Simulation summary

HSE03 run on Li4SiO4 in P-1 finished: calculated largest gap near E_F = 6.278 eV, calculated E_gap (HOMO-LUMO) = 6.278 eV